DFT (LDA) gives antipolar orthorhombic (Pbca) Hf0.5Zr0.5O2 with Gd on 6.25% of the cation sites and compensating vacancies on 1.56% of the O sites (clamped to the polar phase's (111) plane at +3% biaxial strain, in its own lowest orientation, one quasi-random Hf15Zr15Gd2O63 cell) (remark: not checked against measurements) a pseudocubic short-axis length of 5.080 Å, an intermediate edge length of the pseudocubic cell of 5.086 Å and a pseudocubic long-axis length of 5.255 Å.